| Crystal | Space group | Method | Result | lab value |
|---|---|---|---|---|
| Li₂Al₅F | I4̄m2 | r2SCAN meta-GGA | D_calc 2.34 g cm⁻³; energy above the lowest-energy combination of other phases 84 meV/atom; cohesive energy of the solid 3.51 eV per atom; Fermi-level density of states 0.20 per eV per atom | - |
| zinc blende ZnS | - | r2SCAN meta-GGA | D_calc 4.13 g cm⁻³; energy above the lowest-energy combination of other phases -600 meV/atom; cohesive energy of the solid 3.18 eV per atom | density = 4.09 g/cm³ (sphalerite), cohesive energy = 609 kJ/mol (zinc blende) |
| Rb2GaAlF6 | Fm-3m | r2SCAN meta-GGA | D_calc 3.95 g cm⁻³; energy above the lowest-energy combination of other phases 102 meV/atom; cohesive energy of the solid 4.43 eV per atom | - |
| NaHfRuH₆ | F4̄3m | r2SCAN meta-GGA | D_calc 6.86 g cm⁻³; energy above the lowest-energy combination of other phases 61 meV/atom; cohesive energy of the solid 3.38 eV per atom; Fermi-level density of states 0.36 per eV per atom | - |